DFT results

Task: estimate the rev-vdW-DF2//r2SCAN+rVV10 result for GaMe3 adsorbed on bare bixbyite In2O3(111) (molecular adsorption, coverage 0.56 nm⁻²) (remark: not checked against measurements; at best metastable, as a reacted form is lower in r2SCAN+rVV10).
Answer: adsorption energy (negative if bound) -1.19 eV

Q: What does RPBE//rev-vdW-DF2 give for the reaction CHC* → CH* + C* on Al/Sc-terminated Al3Sc(111) precovered with 13.8 N per nm² (cell cross-section 1.16 nm^2) (remark: the surface itself rearranges; the layer rearranges into a lower form than its reference; the layer has a lower arrangement that the search missed; the barrier may be too high, as the path starts above the reactants' lowest state; counts from the reactant's rearranged layer; the top may be too high, as its layer is in a higher form than the reactant's; the layer is metastable)?
A: The activation barrier from the adsorbed reactant is 3.14 eV.

Q: What does PBE0-D3(BJ) give for the gas-phase reaction BeCl2 → BeCl + Cl?
A: The Be-Cl distance to the leaving ligand in the reactant is 1.797 Å, the total Wiberg-Mayer bond order to the leaving ligand is 0.52, the relaxed force constant of the bond that breaks is 317 N/m, the Bader charge on the leaving ligand in the reactant is -0.85 e and the electronic dissociation energy to unrelaxed fragments is 535 kJ/mol.

Q: What does r2SCAN+rVV10 give for one Sr atom on defect-free freestanding single-layer 1H-MoSe2 (relaxed adsorption geometry)?
A: The Bader charge of Sr is 1.11 e and the shortest Sr-Se distance is 3.03 Å.